Calculated properties

WCuAgTe4 (space group I222, No. 23), temperature: 600, bands: hse06, carriers: holes, doping: 19 by AMSET without the carriers' screening of phonons (r2SCAN's bands fitted to HSE06's, with spin-orbit coupling) => rate at which polar phonons scatter holes in the pure crystal at 600 K 27.2 per ps, Seebeck coefficient with 10¹⁹ holes per cm³ at 600 K by AMSET 430 μV/K
In2AgNaSe4 (space group R-3m, No. 166), temperature: 600, bands: hse06, carriers: holes, doping: 19 by AMSET without the carriers' screening of phonons (r2SCAN's bands fitted to HSE06's, with spin-orbit coupling) => rate at which polar phonons scatter holes in the pure crystal at 600 K 322.8 per ps, Seebeck coefficient with 10¹⁹ holes per cm³ at 600 K by AMSET 497 μV/K